{"compound": "hexagonal RePt9", "space_group": "P-6m2", "system": "at a pressure of 6 GPa", "method": "DFT-LDA", "mean density of states in a window of roughly ±0.2 eV centred on EF [states/eV per atom]": 1.452}